First-principles data

* La₂SnSe₅ (100) surface (space group Pbam), film thickness 8.1 Å: HSE06 (remark: doubtful: it includes the strain energy of another functional's geometry) surface energy 0.3 J/m2
* Ti₂GeN (space group P6₃/mmc), Nb(Ti) defect, 1 out of 16: HSE12s density of states within about 0.4 eV of the Fermi level 0.446 states/eV per atom
* V₂Ti₂O₇ (010) surface (space group C2/m), film thickness 8.6 Å: r²SCAN surface energy 1.2 J/m2
* GdPd₂Si (100) surface (space group Pnma), film thickness 7.3 Å: PBEsol mean distance to the nearest neighbour 2.543 Å, distance between the film's outermost nuclei 5.854 Å, shortest distance between two atoms 2.402 Å
* NiAg₇Al₈ (space group Pm-3m): r2SCAN+rVV10 formation energy 0.0 eV/atom
* Ba₃Ti₂SnO₉ (space group Cmm2), neutral Oᵢ defect, relative to the pure elements, supercell of 30 atoms: r²SCAN formation energy 1.7 eV
* VMnNi14 (space group P4/mmm), neutral H interstitial, 32-atom cell: PBEsol largest shift of a host atom 0.036 Å
* Cd2SnO4 (space group Pbam), Pt substituting for Cd, 1 in 8: r2SCAN+rVV10 (remark: doubtful: it includes the strain energy of another functional's geometry) substitution energy 2.6 eV
* Pd₂B (110) surface (space group Pnnm), film thickness 10.4 Å: PBEsol surface energy 1.6 J/m2
* CrTiZrN3 (space group I4mm), B substituting for N (next to 4 Cr, 1 Ti and 1 Zr), 1 in 15: r²SCAN density of states within about 0.4 eV of the Fermi level 0.330 states/eV per atom, spin polarisation near the Fermi level -0.82 %, net spin moment of the cell 10.78 μB, largest spin moment on one atom 2.769 μB
* SrH₄N₂ (001) surface (space group I4₁/amd), film thickness 13.6 Å: optPBE-vdW surface energy 0.5 J/m2
* Ta2PdS6 (space group C2/m), Te substituting for S (site 2 of 3), 1 in 18: PET-OMAD-S (machine-learned potential) (remark: doubtful: it includes the strain energy of another functional's geometry) substitution energy 1.0 eV
* Ca₂CdI₆ (space group P-31m), neutral Caᵢ defect, cell size N_atoms = 27: MGGAC (remark: doubtful: the moment doesn't fit the electron count, so bands are partly filled on this k-mesh) net spin moment of the cell 1.456 μB, largest spin moment on one atom 0.174 μB
* Ti₂WMoC₄ (11-20) surface (space group R3m), film thickness 4.6 Å: HSE06 density of states within about 0.2 eV of the Fermi level 0.291 states/eV per atom
* RhPoBr, neutral Va(Po) defect in a sheet, relative to the pure elements, supercell of 36 atoms: PET-MAD-S 1.6 (machine-learned potential) formation energy 2.8 eV
* Co2Ni3Cu (space group P4/mmm): PBEsol density of states within about 0.4 eV of the Fermi level 1.049 states/eV per atom, spin polarisation near the Fermi level -61.17 %, largest spin moment on one atom 1.650 μB, magnetocrystalline anisotropy (positive for an easy axis) 0.017 meV/atom, magnetocrystalline anisotropy per volume (positive for an easy axis) 0.262 MJ/m³, orbital moment of the most magnetic element 0.075 μB